When rhombohedral Pd-Cu-Ag compound Pd$_{2}$CuAg in R$\bar{3}$m, no. 166 (pH: 0) is calculated with DFT-r2SCAN, the O adsorption potential (r2SCAN) is 0.68 V, the electrosorption valency of O (r2SCAN) is -1.9, the r²SCAN electrosorption potential of OH is 0.84 V and the electrosorption valency of OH (r2SCAN) is -1.0.